Calculated properties

PBEsol on r²SCAN geometries gives a Rh_Ti center in dititanium nitride (Ti2N) [P4_2/mnm] (rich limits set by the pure elements or spontaneous vacancies, ignoring other compounds) (remark: not checked against measurements) a dissolution energy of Rh from bulk Rh (Ti-rich) of 2.08 eV and a dissolution energy of Rh from bulk Rh (N-rich) of -0.13 eV.
r²SCAN+rVV10 on r²SCAN geometries gives tantalum interstitial in amorphous Al2O3 (charge +4, Fermi level at mid-gap, mean over cells' lowest sites) (remark: not checked against measurements; a learned potential made the glass) a solution energy relative to bulk Ta of 1.46 eV and a solution energy with a gas-phase Ta atom as reference of -6.84 eV.
RPBE on r²SCAN geometries predicts that Ir on Pt's site in PtAl2 [Fm-3m] (rich limits set by the pure elements or spontaneous vacancies, ignoring other compounds) (remark: not checked against measurements) has a dissolution energy of Ir from bulk Ir (Pt-rich) of 0.54 eV and a dissolution energy of Ir from bulk Ir (Al-rich) of -2.10 eV.
r²SCAN gives one I atom captured by the Al monovacancy in rhodium aluminide (RhAl) [Pm-3m] (I next to 8 Rh and 6 Al, including the vacancy's formation, I taken from HI with release of H2, removed Al referred to the pure element) (remark: not checked against measurements) a solution energy without ZPE correction of 7.25 eV and a zero-point-corrected energy of solution ΔE_sol of 7.27 eV.
r²SCAN predicts that a Cd_i center in tungsten monocarbide (WC) [P-6m2] (remark: not checked against measurements; it pushes an atom of C off its site) has a solution energy of Cd relative to bulk Cd of 14.76 eV.
PBEsol on r²SCAN geometries gives Mg_i in a-C:H with 36 at.% H (charge +2, Fermi level at mid-gap, mean over cells' lowest sites) (remark: not checked against measurements; the glass is a bond-switching model; charge or spin leaves the guest in some cells) a solution energy relative to bulk Mg of 3.09 eV and a solution energy with a gas-phase Mg atom as reference of 1.38 eV.
optB86b-vdW on r²SCAN geometries gives a Nb_Cu center in copper dialuminide (CuAl2) [I4/mcm] (rich limits set by the pure elements or spontaneous vacancies, ignoring other compounds) (remark: not checked against measurements) a dissolution energy of Nb from bulk Nb (Cu-rich) of 1.67 eV and a dissolution energy of Nb from bulk Nb (Al-rich) of 1.19 eV.
r²SCAN+rVV10 on rescaled r²SCAN geometries predicts that a B_i center in tungsten mononitride (WN) [Pm-3m] (most stable site, B next to 6 W, B taken from B2H6 with release of H2) (remark: not checked against measurements) has a solution energy without ZPE correction of -0.25 eV and a ΔE_sol (with r2SCAN ZPE correction) of -0.55 eV.
r²SCAN gives one F atom captured by the C monovacancy in tungsten semicarbide (W2C) [P-31m] (the lowest of the inequivalent C sites, F next to 6 W and 1 C, including the vacancy's formation, F taken from HF with release of H2, removed C referred to the pure element) (remark: not checked against measurements) a solution energy without ZPE correction of 2.72 eV and a zero-point-corrected energy of solution ΔE_sol of 2.66 eV.
RPBE on rescaled r²SCAN geometries predicts that a Cl_i center in zirconium disilicide (ZrSi2) [Cmcm] (most stable site, Cl taken from HCl with release of H2) (remark: not checked against measurements) has a solution energy without ZPE correction of 5.00 eV and a ΔE_sol (with r2SCAN ZPE correction) of 5.00 eV.
RPBE on r²SCAN geometries gives a Ge_Ru center in Ru2Al3 [I4/mmm] (rich limits set by the pure elements or spontaneous vacancies, ignoring other compounds) (remark: not checked against measurements) a dissolution energy of Ge from bulk Ge (Ru-rich) of 2.29 eV and a dissolution energy of Ge from bulk Ge (Al-rich) of 0.61 eV.
PBEsol on rescaled r²SCAN geometries gives one B atom captured by the Nb monovacancy in niobium(IV) carbide (NbC) [Fm-3m] (B next to 3 C, including the vacancy's formation, B taken from α-rhombohedral B, removed Nb referred to the pure element) (remark: not checked against measurements; the defect's cell may have distorted, which slightly raises its energy) a solution energy without ZPE correction of 4.78 eV.